Computed values

Crystal & Symmetry & Method & Result \\
\hline
InYbCs$_{2}$I$_{6}$ & Fm$\bar{3}$m, No. 225 & r²SCAN+rVV10 & occupied In 5s band center relative to the Fermi level -3.75 eV; indium 5p occupation number per atom 1.3; iodine 5p occupation number per atom 5.4; occupied I 5p band center relative to the Fermi level -2.57 eV \\
KTl2IrBr8 & P2/m & r²SCAN+rVV10 & occupied Ir 5d band center relative to the Fermi level -3.08 eV; bromine 4p occupation number per atom 5.3; occupied Br 4p band center relative to the Fermi level -2.76 eV \\
AuYTe$_{2}$ & Amm2, No. 38 & r²SCAN+rVV10 & occupied Te 5p band center relative to the Fermi level -2.75 eV \\
Y4BiTe3 & Cmmm & r²SCAN+rVV10 & occupied Te 5s band center relative to the Fermi level -12.98 eV; tellurium 5p occupation number per atom 4.5; occupied Te 5p band center relative to the Fermi level -4.69 eV \\
AmZnFrSe$_{3}$ & Cmcm, No. 63 & r²SCAN+rVV10 & occupied Se 4p band center relative to the Fermi level -2.43 eV \\
MnCuLa$_{2}$Se$_{5}$ & Cmc2$_{1}$, No. 36 & r²SCAN & occupied Mn 3d band center relative to the Fermi level -3.20 eV; selenium 4p occupation number per atom 4.7; occupied Se 4p band center relative to the Fermi level -2.74 eV \\
ordered YNi$_{2}$As$_{0.5}$P$_{1.5}$ & P$\bar{4}$m2, No. 115 & r²SCAN & occupied As 4p band center relative to the Fermi level -5.10 eV; phosphorus 3p occupation number per atom 3.8; occupied P 3p band center relative to the Fermi level -4.79 eV \\
Sc6As5Te & C2/m & r²SCAN & occupied Te 5s band center relative to the Fermi level -12.45 eV; tellurium 5p occupation number per atom 4.6; occupied Te 5p band center relative to the Fermi level -4.06 eV \\
La$_{8}$As$_{3}$PTe$_{4}$ & R$\bar{3}$m, No. 166 & r²SCAN+rVV10 & occupied As 4p band center relative to the Fermi level -2.59 eV; phosphorus 3p occupation number per atom 3.8; occupied P 3p band center relative to the Fermi level -2.67 eV; tellurium 5s occupation number per atom 1.6; occupied Te 5s band center relative to the Fermi level -11.88 eV; tellurium 5p occupation number per atom 4.4 \\
GaAgSe$_{2}$ & Pmn2$_{1}$, No. 31 & r²SCAN+rVV10 & occupied Se 4p band center relative to the Fermi level -3.83 eV \\
Sn$_{2}$AgAs$_{3}$ & Cc, No. 9 & r²SCAN+rVV10 & occupied As 4s band center relative to the Fermi level -11.35 eV; arsenic 4p occupation number per atom 3.7; occupied As 4p band center relative to the Fermi level -3.39 eV \\
Bi$_{2}$La$_{4}$AsSe & P2/m, No. 10 & r²SCAN+rVV10 & occupied Se 4p band center relative to the Fermi level -4.22 eV \\
TlMgRb$_{2}$Sb$_{2}$ & Ibam, No. 72 & r²SCAN+rVV10 & occupied Sb 5s band center relative to the Fermi level -8.85 eV; antimony 5p occupation number per atom 4.3; occupied Sb 5p band center relative to the Fermi level -1.95 eV \\
Nb$_{2}$Hf$_{4}$C$_{3}$S$_{3}$ & C2/c, No. 15 & r²SCAN & occupied S 3p band center relative to the Fermi level -5.65 eV \\
La$_{3}$PS$_{2}$ & P$\bar{3}$m1, No. 164 & r²SCAN+rVV10 & occupied S 3p band center relative to the Fermi level -4.55 eV \\
Ce$_{2}$CaRb$_{3}$Se$_{6}$ & C2/m, No. 12 & r²SCAN+rVV10 & occupied Se 4p band center relative to the Fermi level -1.97 eV \\
La6SiSe3S2 & C2/m & r²SCAN+rVV10 & occupied Se 4p band center relative to the Fermi level -4.16 eV; sulfur 3p occupation number per atom 4.5; occupied S 3p band center relative to the Fermi level -4.62 eV \\
Ni$_{3}$FeY$_{2}$P$_{4}$ & P$\bar{4}$m2, No. 115 & r²SCAN & occupied P 3p band center relative to the Fermi level -4.91 eV \\
CrHfAs$_{2}$ & P$\bar{3}$m1, No. 164 & r²SCAN & occupied As 4p band center relative to the Fermi level -3.53 eV \\
Sn$_{3}$As$_{4}$ & C2/m, No. 12 & r²SCAN+rVV10 & occupied As 4p band center relative to the Fermi level -3.31 eV \\
KNiPu2S4 & Cmcm & r²SCAN & occupied Pu 5f band center relative to the Fermi level -0.89 eV; sulfur 3p occupation number per atom 4.6; occupied S 3p band center relative to the Fermi level -3.63 eV \\
La$_{2}$SbTe & P4/mmm, No. 123 & r²SCAN+rVV10 & occupied Sb 5p band center relative to the Fermi level -2.42 eV; tellurium 5s occupation number per atom 1.6; occupied Te 5s band center relative to the Fermi level -12.15 eV; tellurium 5p occupation number per atom 4.4; occupied Te 5p band center relative to the Fermi level -3.91 eV \\
YSc$_{2}$CBi & P4/mmm, No. 123 & r²SCAN & occupied Bi 6s band center relative to the Fermi level -12.04 eV; bismuth 6p occupation number per atom 3.8; occupied Bi 6p band center relative to the Fermi level -3.73 eV \\
La$_{2}$SiP & Cmcm, No. 63 & r²SCAN+rVV10 & occupied P 3p band center relative to the Fermi level -2.31 eV \\